crystal  case  theory  BE(Ir 4f7/2) relative to the Fermi edge with single-line experimental calibration [eV]  Ir 4f7/2 binding energy shift relative to the substrate peak [eV]
Ir(111)-(2×2) with 0.25 ML of O in fcc sites  surface Ir atom (bonded to 9 Ir, and to S of the adsorbate; 1.2 Å below the adsorbate-free surface's top heavy atom) beside intact adsorbed H2S, adsorption density 0.98 nm⁻²  RPBE ΔSCF on r²SCAN+rVV10 geometries  60.52  -0.29